DFT results

Within r2SCAN meta-GGA, high-temperature monoclinic bismuth orthophosphate is found to have an average potential for lithium uptake down to 1.5 V of 2.72 V, a capacity for lithium uptake on discharge to 1.5 V of 265 mAh/g and a volume change on Li uptake down to 1.5 V of 39 %.

NaAgF4 (space group I4/mcm) was studied in r2SCAN meta-GGA, where its average potential for lithium uptake down to 1.5 V equals 4.53 V, its capacity for lithium uptake on discharge to 1.5 V equals 389 mAh/g and its volume change on Li uptake down to 1.5 V equals 13 %.

BiCd4O(BO3)3 (space group Cm) was studied in r2SCAN meta-GGA, where its average potential for lithium uptake down to 1.5 V equals 2.10 V, its capacity for lithium uptake on discharge to 1.5 V equals 346 mAh/g and its volume change on Li uptake down to 1.5 V equals 50 %.

Li17Mn7SeO25 (space group Cm) (metal: Li, role: cathode) was studied in r2SCAN+U, where its average potential for lithium uptake down to 1.5 V equals 1.83 V, its capacity for lithium uptake on discharge to 1.5 V equals 382 mAh/g and its volume change on Li uptake down to 1.5 V equals 38 %.

KVF6 (potassium hexafluorovanadate(V)) (space group R-3) was studied in r2SCAN+U, where its average potential for lithium uptake down to 1.5 V equals 2.76 V, its capacity for lithium uptake on discharge to 1.5 V equals 657 mAh/g and its volume change on Li uptake down to 1.5 V equals 17 %.

Within r2SCAN meta-GGA, CuPa2O6 (space group Cmce) (metal: Li, role: cathode) is found to have an average potential for lithium uptake down to 1.5 V of 2.70 V, a capacity for lithium uptake on discharge to 1.5 V of 86 mAh/g and a volume change on Li uptake down to 1.5 V of 17 %.

Within r2SCAN+U, CsKVF7 (space group Cmme) is found to have an average potential for lithium uptake down to 1.5 V of 3.22 V, a capacity for lithium uptake on discharge to 1.5 V of 264 mAh/g and a volume change on Li uptake down to 1.5 V of -4 %.

Within r2SCAN meta-GGA, VO(AsO4) (vanadyl arsenate) (space group P4/n) (metal: Li, role: cathode) is found to have an average potential for lithium uptake down to 1.5 V of 3.08 V, a capacity for lithium uptake on discharge to 1.5 V of 488 mAh/g and a volume change on Li uptake down to 1.5 V of 46 %.

Within r2SCAN meta-GGA, Bi2B3O6(PO4) (space group C2) is found to have an average potential for lithium uptake down to 1.5 V of 2.64 V, a capacity for lithium uptake on discharge to 1.5 V of 251 mAh/g and a volume change on Li uptake down to 1.5 V of 22 %.

Within r2SCAN meta-GGA, Ra3FeO5 (space group Ibam) (metal: Li, role: cathode) is found to have an average potential for lithium uptake down to 1.5 V of 1.61 V, a capacity for lithium uptake on discharge to 1.5 V of 33 mAh/g and a volume change on Li uptake down to 1.5 V of 4 %.

Within r2SCAN meta-GGA, LiCaCoF6 (space group P-31c) (metal: Li, role: cathode) is found to have an average potential for lithium uptake down to 1.5 V of 3.38 V, a capacity for lithium uptake on discharge to 1.5 V of 366 mAh/g and a volume change on Li uptake down to 1.5 V of 9 %.

Li2PbCl6 (space group P-31c) was studied in r2SCAN+rVV10, where its average potential for lithium uptake down to 1.5 V equals 3.14 V, its capacity for lithium uptake on discharge to 1.5 V equals 247 mAh/g and its volume change on Li uptake down to 1.5 V equals 13 %.

Within r2SCAN meta-GGA, BiF5 (bismuth(V) fluoride) (space group I4/m) is found to have an average potential for lithium uptake down to 1.5 V of 4.01 V, a capacity for lithium uptake on discharge to 1.5 V of 441 mAh/g and a volume change on Li uptake down to 1.5 V of 29 %.

Within vdW-DF3-opt2, beta-copper(II) diphosphate (space group C2/m) is found to have an average potential for lithium uptake down to 1.5 V of 3.25 V, a capacity for lithium uptake on discharge to 1.5 V of 467 mAh/g and a maximum relative contribution of copper reduction to the capacity of 76 %.

Within r2SCAN+U, olivine ferric orthophosphate is found to have an average potential for lithium uptake down to 1.5 V of 2.71 V, a capacity for lithium uptake on discharge to 1.5 V of 533 mAh/g, a volume change on Li uptake down to 1.5 V of 28 % and a maximum relative contribution of iron reduction to the capacity of 100 %.

Within r2SCAN+U, RbFeF4 (rubidium iron tetrafluoride) (space group Pbcm) is found to have an average potential for lithium uptake down to 1.5 V of 2.61 V, a capacity for lithium uptake on discharge to 1.5 V of 370 mAh/g and a volume change on Li uptake down to 1.5 V of 13 %.